Calculated properties

hexagonal Ba1 Ni1 O3(11-20) slab (P6₃cm, hexagonal), NM calculation / r²SCAN / ionization energy 3.89 eV
AgLaCa$_2$F$_8$ (111) (P4/mmm, no. 123) / r²SCAN / ionization energy 6.03 eV
GaCsS$_2$-mC16 (010) / r²SCAN / ionization energy 4.92 eV
Cu$_2$AgPSe$_4$ (001) (I-42m, no. 121) / r²SCAN / ionization energy 5.04 eV
Co(C$_6$H$_6$O$_2$N$_4$S)$_2$(NO$_3$)$_2$ (100) (P-1, no. 2) / r²SCAN / ionization energy 5.78 eV
geikielite (magnesium metatitanate) (R-3, no. 148), (10-14) slab / r²SCAN / ionization energy 7.20 eV
Th$_2$Tl$_3$NaTe$_6$ (001) (C2/m, no. 12) / r2SCAN+rVV10 / ionization energy 4.41 eV
Ti$_3$GeO$_8$ (101) (C222, no. 21) / r²SCAN / ionization energy 7.43 eV
RbCO$_2$N$_4$ (111) (P-1, no. 2) / r²SCAN / ionization energy 5.36 eV
GaNa$_2$KO$_3$ (110) (Pnma, no. 62) / r²SCAN / ionization energy 4.12 eV
Rb$_2$As$_3$ (111) (Fmmm, no. 69) / r²SCAN / ionization energy 2.82 eV
chalcopyrite BeGeAs$_2$ (110) / r²SCAN / ionization energy 5.25 eV
Zn$_2$Cd$_2$TeSe$_3$ (30-1) (C2, no. 5) / r2SCAN+rVV10 / ionization energy 5.76 eV
orthorhombic gadolinium scandate (121) / r²SCAN / ionization energy 6.31 eV
MgS (F-43m), (110) surface / r²SCAN / ionization energy 6.60 eV
As$_2$S$_3$ (arsenic(III) sulfide) (P2$_1$/c, no. 14), (010) slab / r2SCAN+rVV10 / ionization energy 6.02 eV
B3 calcium telluride (110) / r2SCAN+rVV10 / ionization energy 5.43 eV
Sn$_3$Te$_2$Se (10-12) (P-3m1, no. 164) / r²SCAN / ionization energy 4.18 eV
CaMgGeO4 (Pnma), (100) surface / r²SCAN / ionization energy 4.06 eV
CoLi$_2$O$_2$F (10-14) (P-3m1, no. 164), spin polarisation off / r2SCAN+U / ionization energy 5.13 eV
CdAl4As4S (Cm), (010) surface / r²SCAN / ionization energy 5.51 eV
Ca2HgCdS4 (I-42m), (101) surface / r2SCAN+rVV10 / ionization energy 5.83 eV
Ga$_2$Sr$_2$S$_5$ (100) (Pbca, no. 61) / r²SCAN / ionization energy 5.40 eV
barium thulium nickel oxide BaTm₂NiO₅ (Immm), (110)-oriented surface / r2SCAN+U (remark: 4f levels left out) / ionization energy 3.83 eV
ZnGaAsS (R3m), (11-20) surface / r2SCAN+rVV10 / ionization energy 5.54 eV
Ca$_4$SiN$_4$ (001) (P2$_1$/c, no. 14) / r²SCAN / ionization energy 2.02 eV
TiGeTe$_6$ (100) (C2/m, no. 12) / r2SCAN+rVV10 / ionization energy 4.91 eV
RbSF$_5$ (210) (Pnma, no. 62) / r2SCAN+rVV10 / ionization energy 7.19 eV
AlCdAgTe$_3$ (010) (Cc, no. 9) / r²SCAN / ionization energy 5.06 eV
cheremnykhite (V$_2$Zn$_3$Pb$_3$TeO$_{14}$), (10-10) slab / r²SCAN / ionization energy 7.00 eV
CrAsO$_4$ (chromium(III) arsenate) (Pnma, no. 62), (110) slab / r2SCAN+U / ionization energy 7.33 eV
CaNa$_2$P$_4$O$_{12}$ (001) (P4/nbm, no. 125) / r²SCAN / ionization energy 6.27 eV